First-principles data

When NaCrV4O12 (#2) (face: (1 0 -2)) is calculated with r2SCAN+U, the overpotential of oxygen evolution is 0.57 V, the free energy of the step from OH to O is 1.01 eV and the free energy of adsorbed OH is 1.36 eV.